Simulation summary

La2Cu3ZnSn4 (space group P-4m2); DFT (PBEsol); average volume per atom 21.2 Å³ per atom
Ir2Rh3Co5 (space group P3m1); LDA (VWN); average DOS within approximately ±0.4 eV of the Fermi level 1.245 states/eV per atom; near-EF spin polarization -6.54 %; largest on-site spin moment 1.724 Bohr magnetons
HfTaNiSi₂ (010) surface (space group C2/m), d_slab = 3.8 Å; SOGGA; average DOS within approximately ±0.2 eV of the Fermi level 0.579 states/eV per atom
La₆Ni₂In₂SbS₁₃ (space group P3); B1WC (remark: not the ground state; doubtful); computed widest gap in the density of states around EF 0.643 eV
BaBi3 (space group C2/m); DFT-LDA; average DOS within approximately ±0.4 eV of the Fermi level 0.326 states/eV per atom
Sc₃In₂Al₃N₈ (space group P2/m); r2SCAN meta-GGA; lattice parameter a 5.348 angstrom; unit-cell edge length b 6.240 angstrom; c-axis lattice parameter 5.367 angstrom
Cs₂PdTe₂ (100) surface (space group Immm), d_slab = 8.1 Å; HISS; computed direct band gap 1.082 eV
ilmenite-type CaSnO₃, Sc-on-Sn substitution (Sc_Sn), on 1 of 8 sublattice sites; DFT-LDA; total magnetization of the cell 0.998 Bohr magnetons; largest on-site spin moment 0.116 Bohr magnetons
MnFe₂ (001) surface (space group Fmmm), d_slab = 6.0 Å; PET-OMat-S (machine-learned potential); specific surface energy 2.50 J/m^2
As2S5 (space group Fdd2); DD-RSH-CAM+SOC; computed widest gap in the density of states around EF 3.925 eV; computed energy gap between occupied and unoccupied states 3.925 eV [expt.: As2S5 (amorphous): optical gap = 2.2 eV (optical absorption edge)]
HfCrFeAl (space group F-43m); DFT (PBEsol); VRH Poisson's ratio 0.252; vL (polycrystal) 5.664 km s⁻¹; transverse sound velocity vt of the polycrystalline aggregate 3.260 km s⁻¹; elastic Debye temperature θD 446.6 K
ScGa₂AlN₄ (space group Pm), Pb-on-Sc substitution (Pb_Sc), on 1 of 4 sublattice sites; rSCAN; total magnetization of the cell 1 Bohr magnetons; largest on-site spin moment 0.209 Bohr magnetons